First-principles data

Formula & Space group & Theory & Remark & ε$_s$ & observed \\
\hline
aragonite (CaCO$_3$) & - & HSEsol & - & 9.2 & static permittivity 8.67 (aragonite, at 1 MHz) \\
orthorhombic GeSe & - & B3LYP & it relaxed far from the starting structure & 10.4 & - \\
rhombohedral Sb$_2$Te$_3$ & R$\bar{3}$m & revPBE & it relaxed far from the starting structure & 75.5 & static permittivity 168 (trigonal, in the basal plane) \\
ferroelectric LiNbO3 & R3c & PBEsol & - & 38.6 & static permittivity 28 (single crystal, along polar axis) \\
Li$_2$B$_4$O$_7$ & I4$_1$cd & r2SCAN0 & - & 5.9 & static permittivity 8.2 (single crystal, SAW substrate) \\
rock-salt NaCl & - & HSE06+D3 & - & 5.2 & static permittivity 5.9 (halite, at 1 MHz) \\
rhombohedral PrAlO$_3$ & - & r2SCAN & - & 23.6 & static permittivity 25 \\
paraelectric SbSI & - & PBE+D3 & - & 55.5 & SbSI (phase not stated): static permittivity 2200 (273 K) \\
NiTa$_2$O$_6$ & P4$_2$/mnm & r2SCAN+D4, with HSE06's ε∞ & - & 29.0 & static permittivity 25 (ceramic, at microwave frequency) \\
B1 BaS & - & PBEsol & - & 14.8 & static permittivity 11.3 \\
wurtzite CdSe & - & RPBE & - & 11.9 & static permittivity 9.7 (low frequency) \\
CaTa$_2$O$_6$ & Pnma & r2SCANh & - & 38.5 & CaTa2O6 (phase not stated): static permittivity 21.2 (ceramic, sintered at 1600 C) \\
cubic perovskite SrGeO$_3$ & - & HSE06+D3 & - & 18.4 & static permittivity 100 (perovskite, approximate, powder compact, capacitance at 100 kHz, decompressed high-pressure phase, far-IR reflectivity and capacitance) \\
chalcopyrite CuGaS$_2$ & - & PBEsol & - & 11.2 & static permittivity 7.6 \\
Sr2YTaO6 & P21/c & revPBE & - & 34.9 & Sr(Y0.5Ta0.5)O3 (alloy, perovskite): static permittivity 28 (ceramic, microwave frequency) \\
Ba$_3$MgNb$_2$O$_9$ & P$\bar{3}$m1 & r2SCAN & - & 39.1 & static permittivity 31 (ceramic, microwave frequency, sintered with Cu-B oxide aid) \\